Simulation summary

orthorhombic K2Li2SnTe4 in Fmm2 | r2SCAN+rVV10 | occupation n_3p per K atom: 6.0 | centroid of the occupied K 3p PDOS (E_VBM = 0): -13.84 eV | occupation n_5s per Sn atom: 1.4 | centroid of the occupied Sn 5s PDOS (E_VBM = 0): -7.48 eV | occupation n_5p per Sn atom: 2.3 | occupation n_5s per Te atom: 1.8
tetragonal HK2NaTe in P4/mmm | r2SCAN+rVV10 | occupation n_3p per K atom: 6.0 | centroid of the occupied K 3p PDOS (E_VBM = 0): -13.56 eV | occupation n_1s per H atom: 1.6 | centroid of the occupied H 1s PDOS (E_VBM = 0): -1.74 eV | occupation n_5s per Te atom: 1.8 | centroid of the occupied Te 5s PDOS (E_VBM = 0): -9.14 eV
triclinic C12H11N5O6S in P-1 | r2SCAN+rVV10 | occupation n_2p per C atom: 2.6 | centroid of the occupied C 2p PDOS (E_VBM = 0): -4.99 eV | occupation n_1s per H atom: 0.6 | centroid of the occupied H 1s PDOS (E_VBM = 0): -5.74 eV | occupation n_2p per O atom: 4.5 | centroid of the occupied O 2p PDOS (E_VBM = 0): -3.48 eV
rhombohedral Al4NiPt3 in R3 | r²SCAN | occupation n_3d per Ni atom: 9.0 | occupied Ni 3d band center relative to the Fermi level: -1.67 eV | occupation n_5d per Pt atom: 9.0 | occupied Pt 5d band center relative to the Fermi level: -4.19 eV | occupation n_3p per Al atom: 2.2 | occupied Al 3p band center relative to the Fermi level: -4.47 eV
monoclinic Ga4La2Sc3 in P2_1/c | r²SCAN | occupation n_5d per La atom: 2.2 | occupied La 5d band center relative to the Fermi level: -1.65 eV | occupation n_4f per La atom: 0.1 | occupied La 4f band center relative to the Fermi level: -0.94 eV | occupation n_3d per Sc atom: 1.6 | occupied Sc 3d band center relative to the Fermi level: -1.18 eV
Y6C2Te3S in C2/m | r²SCAN | occupation n_4d per Y atom: 2.0 | occupation n_2p per C atom: 3.4 | occupied C 2p band center relative to the Fermi level: -2.27 eV | occupation n_5s per Te atom: 1.6 | occupied Te 5s band center relative to the Fermi level: -12.16 eV | occupation n_5p per Te atom: 4.6
rhombohedral Br6KNa2Rh in R3 | r2SCAN+rVV10 | occupation n_3p per K atom: 6.0 | centroid of the occupied K 3p PDOS (E_VBM = 0): -12.51 eV | occupation n_4d per Rh atom: 7.8 | centroid of the occupied Rh 4d PDOS (E_VBM = 0): -1.81 eV | occupation n_4p per Br atom: 5.5 | centroid of the occupied Br 4p PDOS (E_VBM = 0): -1.88 eV
Pt4Sn12Bi in Im-3 | r²SCAN | occupation n_6s per Bi atom: 1.9 | occupied Bi 6s band center relative to the Fermi level: -10.99 eV | occupation n_6p per Bi atom: 2.8 | occupied Bi 6p band center relative to the Fermi level: -2.70 eV
triclinic CuO7P2Zn in P-1 | r2SCAN+U | occupation n_2p per O atom: 5.1 | centroid of the occupied O 2p PDOS (E_VBM = 0): -3.20 eV
tetragonal Al4Ba2In3Mg in P-4m2 | r²SCAN | occupation n_5p per Ba atom: 6.0 | occupied Ba 5p band center relative to the Fermi level: -13.84 eV | occupation n_5s per In atom: 1.1 | occupied In 5s band center relative to the Fermi level: -6.14 eV | occupation n_5p per In atom: 2.5 | occupied In 5p band center relative to the Fermi level: -2.80 eV
tetragonal CdTe2Zn in P-4m2 | r2SCAN+rVV10 | occupation n_4d per Cd atom: 10 | centroid of the occupied Cd 4d PDOS (E_VBM = 0): -8.41 eV | occupation n_3d per Zn atom: 10 | centroid of the occupied Zn 3d PDOS (E_VBM = 0): -6.86 eV | occupation n_5s per Te atom: 1.9 | centroid of the occupied Te 5s PDOS (E_VBM = 0): -11.02 eV
SrIrPdGaSn in P4/nmm | r²SCAN | occupation n_4p per Ga atom: 2.1 | occupied Ga 4p band center relative to the Fermi level: -3.41 eV | occupation n_5s per Sn atom: 1.5 | occupied Sn 5s band center relative to the Fermi level: -7.80 eV | occupation n_5p per Sn atom: 2.9 | occupied Sn 5p band center relative to the Fermi level: -2.91 eV
monoclinic K6P6O18·3H2O in P2_1/m | r²SCAN | occupation n_3p per K atom: 6.0 | centroid of the occupied K 3p PDOS (E_VBM = 0): -10.69 eV | occupation n_1s per H atom: 0.4 | centroid of the occupied H 1s PDOS (E_VBM = 0): -6.38 eV | occupation n_3p per P atom: 1.2 | centroid of the occupied P 3p PDOS (E_VBM = 0): -5.38 eV
monoclinic HfKO3Rb in C2/c | r²SCAN | occupation n_4p per Rb atom: 6.0 | centroid of the occupied Rb 4p PDOS (E_VBM = 0): -9.97 eV | occupation n_3p per K atom: 6.0 | centroid of the occupied K 3p PDOS (E_VBM = 0): -11.59 eV | occupation n_5d per Hf atom: 1.9 | centroid of the occupied Hf 5d PDOS (E_VBM = 0): -2.14 eV
monoclinic InSTl in P2_1/m | r2SCAN+rVV10 | occupation n_3p per S atom: 4.6 | occupied S 3p band center relative to the Fermi level: -3.72 eV
tetragonal BCu2InSe4 in I-4 | r²SCAN | occupation n_4p per Se atom: 4.5 | centroid of the occupied Se 4p PDOS (E_VBM = 0): -3.88 eV
SrPbMo2O8 in I-4m2 | r²SCAN | occupation n_6s per Pb atom: 1.9 | centroid of the occupied Pb 6s PDOS (E_VBM = 0): -4.53 eV | occupation n_6p per Pb atom: 0.8 | centroid of the occupied Pb 6p PDOS (E_VBM = 0): -3.29 eV | occupation n_4d per Mo atom: 3.4 | centroid of the occupied Mo 4d PDOS (E_VBM = 0): -3.71 eV
Hf3Zr3MnBi2 in P-62m | r²SCAN | occupation n_5d per Hf atom: 3.1 | occupied Hf 5d band center relative to the Fermi level: -1.78 eV | occupation n_4d per Zr atom: 3.2 | occupied Zr 4d band center relative to the Fermi level: -1.74 eV | occupation n_3d per Mn atom: 5.7 | occupied Mn 3d band center relative to the Fermi level: -2.53 eV
orthorhombic Ag2BaO4Ti in I222 | r²SCAN | occupation n_4d per Ag atom: 9.8 | centroid of the occupied Ag 4d PDOS (E_VBM = 0): -3.35 eV | occupation n_5p per Ba atom: 5.9 | centroid of the occupied Ba 5p PDOS (E_VBM = 0): -12.53 eV | occupation n_3d per Ti atom: 2.1 | centroid of the occupied Ti 3d PDOS (E_VBM = 0): -4.08 eV
monoclinic As3Ba in P2_1/c | r2SCAN+rVV10 | occupation n_5p per Ba atom: 6.0 | centroid of the occupied Ba 5p PDOS (E_VBM = 0): -13.49 eV | occupation n_4s per As atom: 1.7 | centroid of the occupied As 4s PDOS (E_VBM = 0): -10.49 eV | occupation n_4p per As atom: 3.7 | centroid of the occupied As 4p PDOS (E_VBM = 0): -2.78 eV
monoclinic CuSbTe in C2/m | r2SCAN+rVV10 | occupation n_3d per Cu atom: 9.8 | occupied Cu 3d band center relative to the Fermi level: -3.14 eV | occupation n_5s per Sb atom: 1.8 | occupied Sb 5s band center relative to the Fermi level: -9.73 eV | occupation n_5p per Sb atom: 3.1 | occupied Sb 5p band center relative to the Fermi level: -3.84 eV
monoclinic RhS6Ta2 in C2/m | r2SCAN+rVV10 | occupation n_4d per Rh atom: 8.0 | occupied Rh 4d band center relative to the Fermi level: -2.19 eV | occupation n_5d per Ta atom: 3.7 | occupation n_3p per S atom: 4.4 | occupied S 3p band center relative to the Fermi level: -3.10 eV
monoclinic CsF6K5 in C2/m | r²SCAN | occupation n_5p per Cs atom: 5.9 | centroid of the occupied Cs 5p PDOS (E_VBM = 0): -5.01 eV | occupation n_3p per K atom: 6.0 | centroid of the occupied K 3p PDOS (E_VBM = 0): -9.97 eV | occupation n_2p per F atom: 5.8 | centroid of the occupied F 2p PDOS (E_VBM = 0): -0.42 eV
monoclinic AuO4Te in P2_1/c | r²SCAN | occupation n_2p per O atom: 4.9 | occupied O 2p band center relative to the Fermi level: -4.40 eV
Pt3Cu12Au in P4/mmm | r²SCAN | occupation n_5d per Pt atom: 9.3 | occupied Pt 5d band center relative to the Fermi level: -3.16 eV | occupation n_3d per Cu atom: 9.8 | occupied Cu 3d band center relative to the Fermi level: -2.53 eV | occupation n_5d per Au atom: 9.7 | occupied Au 5d band center relative to the Fermi level: -5.16 eV
monoclinic C14H16CdI2N4O2 in C2/c | r2SCAN+rVV10 | occupation n_2p per N atom: 3.7 | centroid of the occupied N 2p PDOS (E_VBM = 0): -4.99 eV | occupation n_1s per H atom: 0.7 | centroid of the occupied H 1s PDOS (E_VBM = 0): -5.45 eV | occupation n_4d per Cd atom: 10 | centroid of the occupied Cd 4d PDOS (E_VBM = 0): -6.93 eV
C4H5N2O3P in P21/c | r2SCAN+rVV10 | occupation n_2p per O atom: 5.0 | centroid of the occupied O 2p PDOS (E_VBM = 0): -3.34 eV | occupation n_2p per N atom: 3.6 | centroid of the occupied N 2p PDOS (E_VBM = 0): -4.15 eV
ScRu2Al in Imm2 | r²SCAN | occupation n_3d per Sc atom: 1.9 | occupied Sc 3d band center relative to the Fermi level: -2.64 eV | occupation n_4d per Ru atom: 7.4 | occupied Ru 4d band center relative to the Fermi level: -2.68 eV | occupation n_3p per Al atom: 2.2 | occupied Al 3p band center relative to the Fermi level: -3.41 eV
Mg4NiPtIn2 in P-6m2 | r²SCAN | occupation n_5p per In atom: 3.0 | occupied In 5p band center relative to the Fermi level: -2.77 eV
monoclinic Ca2NbO6Y in C2/m | r²SCAN | occupation n_4d per Y atom: 1.2 | centroid of the occupied Y 4d PDOS (E_VBM = 0): -2.29 eV | occupation n_4d per Nb atom: 2.5 | centroid of the occupied Nb 4d PDOS (E_VBM = 0): -3.27 eV | occupation n_2p per O atom: 5.1 | centroid of the occupied O 2p PDOS (E_VBM = 0): -1.63 eV
tetragonal Au4BiPd3 in I4/mmm | r²SCAN | occupation n_6p per Bi atom: 3.1 | occupied Bi 6p band center relative to the Fermi level: -4.13 eV
monoclinic La2NiO6Pd in C2/m | r2SCAN+U | occupation n_5d per La atom: 1.1 | centroid of the occupied La 5d PDOS (E_VBM = 0): -2.86 eV | occupation n_4f per La atom: 0.2 | centroid of the occupied La 4f PDOS (E_VBM = 0): -2.01 eV | occupation n_3d per Ni atom: 8.1 | centroid of the occupied Ni 3d PDOS (E_VBM = 0): -2.83 eV